DFT results

Within DFT (LDA), RhTiSc (P-62m, #189) (remark: doubtful: it includes the strain energy of another functional's geometry) is found to have a formation energy of -0.59 eV per atom. Al4CuRu (R-3m, #166) was studied in optB86b-vdW, where its formation energy equals -0.26 eV per atom. Within r2SCAN+D4, ordered SiTe0.5S1.5 (Cm, #8) is found to have a formation energy of -0.60 eV per atom. ZrRb2ClI5 (I4mm, #107) was studied in r2SCAN+rVV10+SOC, where its formation energy equals -1.76 eV per atom. Within PBEsol+SOC, Hf3P4 (R-3m, #166) (remark: doubtful: it includes the strain energy of another functional's geometry) is found to have a formation energy of -0.95 eV per atom. Within PBEsol+D3(BJ), Ge3Ga3Sb3SeS2 (P31m, #157) (remark: doubtful: it relaxed to a cell whose proportions differ from the given one's by over 8%) is found to have a formation energy of -0.21 eV per atom. Si5C3Ge2 (I-4m2, #119) was studied in DFT (r2SCAN), where its formation energy equals 0.18 eV per atom. Within PET-OMat-S (machine-learned potential), In3Zn3Co3Zr2Hf (Imm2, #44) is found to have a formation energy of -0.19 eV per atom. Within hybrid DFT (HSE06), ordered Cs0.5Na0.5I (P4/nmm, #129) is found to have a formation energy of -1.58 eV per atom. η-Sn4Au (Ccce, #68) was studied in hybrid DFT (HSE06), where its formation energy equals 0.00 eV per atom. In experiments on Sn4Au (phase not stated), the formation enthalpy is -9.25 kcal/mol (298.15 K). Ti2ZrS5Se (P3m1, #156) was studied in DFT (LDA), where its formation energy equals -1.46 eV per atom. Cu2Ge (Fm-3m) was studied in RPA@r2SCAN, where its formation energy equals 0.17 eV per atom. Within PET-OMat-S (machine-learned potential), Ta2AuAl (P4/mmm) is found to have a formation energy of -0.17 eV per atom. Within optB88-vdW, Zn5MgSe4Te2 (P31m, #157) (remark: doubtful: it includes the strain energy of another functional's geometry) is found to have a formation energy of -0.68 eV per atom. Within PET-OMAD-S (machine-learned potential), AuLaBaTe3 (P2_1/m, #11) (remark: doubtful: this method may have relaxed the cell to another structure than the given one) is found to have a formation energy of -1.20 eV per atom. Within vdW-DF2, PtNO2F6 (Cmmm, #65) is found to have a formation energy of -1.07 eV per atom. MgGeSnS3 (P3m1, #156) was studied in DFT (r2SCAN), where its formation energy equals -0.68 eV per atom. Al3Co4La (R-3m, #166) was studied in DFT (LDA), where its formation energy equals -0.41 eV per atom. Within RPA@r2SCAN, KLiCdO2 (P3m1) is found to have a formation energy of -1.51 eV per atom. HfPt2SSe5 (P3m1) was studied in DFT (LDA) (remark: doubtful: it includes the strain energy of another functional's geometry), where its formation energy equals -0.71 eV per atom. Al2Pt2LaIn (P-3m1, #164) was studied in hybrid DFT (HSE06), where its formation energy equals -0.98 eV per atom. Within DFT-PBEsol, NbRb2SeCl5 (I4mm, #107) is found to have a formation energy of -1.57 eV per atom. PtSr3O4 (I4/mmm, #139) was studied in SOGGA11, where its formation energy equals -1.62 eV per atom. Sr3AsP (Pmmn, #59) was studied in DFT-PBEsol, where its formation energy equals -1.06 eV per atom.